DFT results

compound; case; method; mean distance from the doped site to its 3 nearest neighbours [Å]; change in volume per atom [%]
beta-Si₃N₄; O_N defect (site 1 of 2), site fraction 1/16; PBEsol; 1.806; 0.831